First-principles data

r2SCAN ΔSCF on r2SCAN+rVV10 geometries gives an N atom (in F4H3N2W; bonded to H, N and W; donating an H bond to O) of the adsorbed product of the step O-WF5* + N2H4 → O-WF4(NHNH2)* + HF (earlier: WF6 binds at O-H and loses F as HF) on SiO2(101) (α-cristobalite, single SiOH: 4.9 nm⁻²) (adsorbed at an areal density of 0.61/nm²) (remark: not checked against measurements; the product may have lower forms) a N 1s CLS vs. the N site with 2 H and one N as bonded neighbors in gas-phase N2H4 of -0.37 eV, an initial-state contribution to the N 1s core-level shift relative to N bonded to 2 H and N in gas-phase N2H4 of 1.81 eV and a final-state contribution to the N 1s core-level shift relative to N bonded to 2 H and N in gas-phase N2H4 of -2.18 eV.
one-shot HSE06 on r2SCAN+rVV10 orbitals and geometries gives a free-standing (110) film of 8 cation layers cut from monoclinic (P21/c) Hf0.5Zr0.5O2 (Hf and Zr in alternate planes, with 1 × (3 O replaced by 2 N) on each face per 38 Å² cell) (remark: not checked against measurements; the k-mesh can miss a band edge) an E_vac − E_CBM(bulk) at the surface with the higher vacuum level of 1.36 eV and an electron affinity χ of the lower-E_vac face, referenced to the bulk conduction band minimum of 1.05 eV.
TASK gives N on Ge's site near the interface of pseudomorphic Si0.5Ge0.5 on Si(001) (3.1 Å deep in Si0.5Ge0.5, measured from interface 1) (remark: one site in one model; shallow levels aren't counted) an energetically favoured charge state with EF at the top of the Si0.5Ge0.5 valence band of 0.00 e and an equilibrium charge state with EF at the conduction band edge of Si0.5Ge0.5 of -1 e.
ωB97M-V/SMD//B3LYP-D4 predicts that aqueous HF2⁻ attack on the Si-H bond of Si(SiH3)(OH)2-H, a cluster model of silicon, in the presence of NH4⁺ (associative mechanism, 3 additional explicit waters, preformed etchant complex at 1 mol/L) (remark: this method missed its lab check) has a gas-phase electronic energy term in the Gibbs free energy barrier ΔG‡ at 25 °C of -10.9 kJ mol⁻¹, a continuum solvation correction ΔΔG_solv to the free-energy barrier at 25 °C of 14.8 kJ mol⁻¹, a ΔZPE‡ at 25 °C of 5.3 kJ mol⁻¹, a thermal correction to ΔH‡ at 25 °C (ZPE not included) of -4.3 kJ mol⁻¹ and an entropic contribution (−TΔS‡) to the Gibbs free energy of activation at 25 °C of 60.6 kJ mol⁻¹.
PBEsol on rescaled r2SCAN geometries predicts that an excess argon atom in a-Ru50Ta50 (in one cell, at the highest saddle of the easiest endless path, with nearby atoms Ta 2.51, Ta 2.60, Ru 2.66, Ta 2.80, Ru 2.93, Ta 3.19 Å away, without zero-point energy) (remark: not checked against measurements; for H in metallic glasses such barriers are mostly above the measured ones; a learned potential made the glass) has a permeation activation energy E_perm per argon atom, from the gas phase of 8.68 eV.
GGA-PBEsol predicts that the band of the O-H stretch of hydrogen-bonded OH bonded to two Hf (one mode per cell) at the reacting site before the step O-HfCl3* + H2O → O-HfCl2(OH)* + HCl (earlier: HfCl4 binds at O-H and loses Cl as HCl) on a-HfO2 surface at a coverage of 6.7 OH/nm² (slab model with a cell area of 1.2 nm²) (remark: not checked against measurements; one small patch, and a learned potential made the glass; rough, from few k-points) has an in-plane infrared intensity Ix + Iy per cell of 1300 km/mol.
rev-vdW-DF2 predicts that Al(CH3)2Cl adsorbed on Al-terminated γ-TiAl(110) precovered with 7.3 Br per nm² (periodic surface cell of 1.37 square nanometres) (remark: the surface itself rearranges; the layer has a lower arrangement that the search missed; may include a further rebuilding of the surface) has a nearest surface Al distance from adsorbate Cl of 2.36 Å, an Al-C bond length of the adsorbed species of 1.95 Å and an Al-Cl bond length of the adsorbed species of 2.32 Å.
PBE0-D3(BJ)//ωB97X-D3(BJ) predicts that the gas-phase silylation Zr(N(CH3)2)4 + SiH4 → Zr(N(CH3)2)3(SiH3) + HN(CH3)2 (remark: not checked against measurements) has an enthalpy change of the reaction at 298 K of 68.8 kJ mol⁻¹.
LC-ωPBE-D3(BJ)/SMD//B3LYP-D4 gives the aqueous cleavage of the Si-Ge bond of Si(OH)-Ge at a corner of a ten-atom cage cut from silicon and capped with H, as on a (111) face, with Si elsewhere (a cluster model of SiGe) by OH⁻ (3 extra explicit H2O, [etchant] = 1 M, direct route, no adduct) (remark: this method missed its lab check; the change with temperature is unreliable; ωB97M-V's barriers for Ge and SiGe are far above those from measured etch rates) a common logarithm of the transition-state theory (TST) rate per bond per second in 1 molar etchant at 80 °C of 3.0.
rev-vdW-DF2 gives adsorbed Al(C2H5)3 on the Al-terminated (001) surface of θ-CuAl2 with a hexafluoroacetylacetonate (hfac) precoverage of 1.1 per nm² (1.83 nm² cell, hfac: hexafluoroacetylacetonate) (remark: this method missed its lab check on clean surfaces; the surface itself rearranges) an adsorption energy ΔE_ads (exothermic negative) of -1.40 eV.
RPBE//rev-vdW-DF2 gives (CH3)3CNH2* dissociation to (CH3)3CNH* + H* on CO/Mo(110) with 10.7 CO species/nm² (periodic surface cell of 1.12 square nanometres) an energy barrier for the surface reaction from the adsorbed initial state of 3.48 eV and an apparent activation barrier, referenced to the gas-phase reactant of 3.53 eV.
HSE gives a tungsten interstitial defect (W_i) in cubic boron arsenide (F-43m) (uncharged) (remark: from a small supercell, whose images affect the defect strongly) a W self-force constant (same in all directions) of 30.6 eV/Å².
r²SCAN gives a Zn atom (neighbours O at 2.04, 2.05, 2.05 and 2.27 Å; H at 1.92 Å; nearest metal In at 3.13 Å; 1.92 Å from the defect) at interstitial H (charge -1; as H on metal; nearest metals Zn at 1.9 Å, In at 1.9 Å, In at 2.1 Å, In at 3.1 Å and In at 3.2 Å) in amorphous phase of In-Ga-Zn-O with 3:1:1 cation stoichiometry (remark: not checked against measurements; a learned potential made the glass; usually not the lowest form at this charge; includes a lasting rearrangement of the glass; without the cell's charged background, about 0.2 eV higher per unit of positive charge; with the core hole its sign may differ) an initial-state Zn 1s core-level binding energy shift relative to the Zn average in the defect-free film of 0.41 eV and an initial-state ΔBE(Zn 1s) vs. the same atom without the defect of 0.36 eV.
r²SCAN predicts that an In atom (bonded to 5 O at 2.06 to 2.25 Å) in amorphous phase of In-Ga-Zn-O with 10:1:1 cation stoichiometry (quenched structure 6, no defects) (remark: such values missed their lab check, which had only other elements; a learned potential made the glass) has a quadrupole coupling constant C_Q of ¹¹⁵In of -222 MHz and an EFG asymmetry parameter η of 0.75.
r2SCAN+rVV10 gives a surface Zn atom (bonded to 2 S, and to 2 Cl of the adsorbate; 0.3 Å below the adsorbate-free surface's top heavy atom) beside reacted SiCl4 (split into Cl3Si (on S and Zn) and Cl (on Zn)) on bare zinc-blende ZnS(110) (coverage 0.82 per nm²) (remark: other products may be lower) a minimum Zn–S bond length of 2.24 Å, a longest Zn–S bond length of 2.27 Å, a d_min(Zn_surf–Cl_ads) of 2.39 Å and a largest Zn(surface)–Cl(adsorbate) bond distance of 2.43 Å.
binary-encounter-Bethe (BEB) theory on G0W0 levels//ωB97X-D3(BJ) predicts that gaseous SiMe3(NEt2) (name: (diethylamino)trimethylsilane) (remark: this method missed its lab check) has a peak electron-impact total ionization cross section (TICS) of 27.7 Å².
HISS predicts that N substituting for O near the SiO2/Al0.25Ga0.75N interfaces on both polar faces (d = 5.6 Å into a-SiO2 from the metal-polar (0001) Al0.25Ga0.75N interface (#1), 2 Si nearest neighbours) (remark: one site in one model; the same calculation in HSE06 missed its lab check) has an Et − Ev (+1/0), Al0.25Ga0.75N of 0.95 eV and an Et − Ev (0/-1), Al0.25Ga0.75N of 3.14 eV.
r2SCAN+rVV10 gives the reaction Hf-O + H2 → Hf-H + H-O of one molecule with one Hf-O bond in amorphous HfAl2O5 (at one 1.93 Å bond picked for a low transition state, with the attacked Hf bonded to 7 O, and the leaving O to 2 Hf at an angle of 150° to the bond) (remark: this method missed its lab check on reaction energies; a learned potential made the glass; the search is unsure in glasses with a metal; the attacked bond doesn't fully break) an E(product) − E(empty glass) − E(free molecule) of 1.15 eV.
HSE gives an arsenic–arsenic defect pair (As_N–As_N) in hexagonal gallium nitride (charge +1, spin 1/2, about Cs symmetry, nucleus: Ga with 3 N at 1.92 Å and 1 As at 2.34 Å, 2.34 Å from the atom with the most spin, mean of 2 alike) (remark: the isotropic part lacks core polarization) a Fermi contact term for ⁶⁹Ga of 108 MHz and a ⁶⁹Ga anisotropic hyperfine parameter b (A∥ = a + 2b) of 26.3 MHz.
r2SCAN with HSE06 band edges predicts that a substitutional tungsten impurity at the aluminum site (W_Al) in ordered In0.25Al0.75As (P-43m) (chemically ordered alloy) (remark: such peaks were too low in GaN) has a peak emission energy Eem for hole capture at charge 0 (if radiative) of 1.11 eV.
r²SCAN predicts that cadmium selenide (F-43m) (under uniaxial tension along [110], all other stress components relaxed) has a Cauchy stress at 1% tensile strain of 0.43 GPa, a Cauchy stress at 2.5% tensile strain of 1.06 GPa, a Cauchy stress at 5% tensile strain of 2.03 GPa, a Cauchy stress at 7.5% tensile strain of 2.90 GPa, a Cauchy stress at 10% tensile strain of 3.65 GPa and a Cauchy stress at 12.5% tensile strain of 4.27 GPa.
r2SCAN+rVV10 gives O adsorbed at 21.7 per nm² on H-terminated Ge(111) (one H on each top Ge) (in-plane supercell area: 1.25 nm2) (remark: a rebuilt layer, which a real surface needn't reach) a mean Bader partial charge of newly added oxygen bonded to 1 germanium and 1 hydrogen of -1.24 e, a mean O-Ge bond length for added O bonded to 1 Ge and 1 H of 1.744 Å and a mean length of the O–H bonds of added O bonded to 1 Ge and 1 H of 0.981 Å.
transition-state theory on r2SCAN+rVV10 gives the reaction SiH3CH3(g) + H* → SiH2CH3* + H2(g) (exchange with a surface group; the two bonds swap partners) at a surface Sn atom next to Ge on Ge(001)-(2×1):H (2.56 nm² simulation cell) (remark: not checked against measurements; a lower path may exist) a log₁₀ of the rate of crossing the barrier from the gas, per free site, in s⁻¹, at p = 1 Torr and T = 300 °C of -14.0, a log₁₀ of the rate of crossing the barrier from the gas, per free site, in s⁻¹, at p = 1 Torr and T = 400 °C of -11.5, a log₁₀ of the rate of crossing the barrier from the gas, per free site, in s⁻¹, at p = 1 Torr and T = 500 °C of -9.6, a log10 of the rate constant in s⁻¹ from the adsorbed state at 300 °C of -5.7, a log10 of the rate constant in s⁻¹ from the adsorbed state at 400 °C of -3.0 and a log10 of the rate constant in s⁻¹ from the adsorbed state at 500 °C of -1.0.
optB86b-vdW on r2SCAN geometries predicts that interstitial gold (Au_i) diffusion in tantalum hemicarbide (P-3m1) (remark: not checked against measurements) has an activation energy for migration within the (001) plane of 3.45 eV, an Em (3D), upper bound of 4.65 eV and a formation energy of the highest transition state for Au migration, referenced to bulk Au of 10.06 eV.